compound	case	method	remark	result
Ni(acac)2 adsorbed on α-cristobalite SiO2(101) with 4.9 single silanols per nm²	molecular adsorbate, areal density 0.61 nm⁻²	ωB97M-V//r2SCAN+rVV10	the same calculation in r2SCAN+rVV10 missed its lab check	adsorption energy, defined as E(adsorbate/surface) − E(surface) − E(free adsorbate) -1.48 eV
CH3CH2CH3_ads on ruthenium (10-11)	-	rev-vdW-DF2	this method missed its lab check	energy of adsorption (negative = exothermic) -0.47 eV; E_f (vs. CH4(g), H2(g)) 0.86 eV
2,2,6,6-tetramethyl-3,5-heptanedione (enol) adsorbed on Si(100)-(2×1), with one Cl on each dimer atom	coverage 0.42 per nm², intact	RPBE-D3//r2SCAN+rVV10	not checked against measurements	adsorption energy, defined as E(adsorbate/surface) − E(surface) − E(free adsorbate) -0.47 eV
C6H6 on O/Mo(110) at an O precoverage of 8.0 atoms/nm²	1.12 nm² of surface per periodic cell	optB88-vdW//rev-vdW-DF2	the same calculation in rev-vdW-DF2 missed its lab check on clean surfaces; the layer rearranges into a higher form than its reference, and a lower one may exist	energy of adsorption (negative = exothermic) -1.55 eV; coverage-induced change in adsorption energy from the clean surface (positive if weaker) 0.78 eV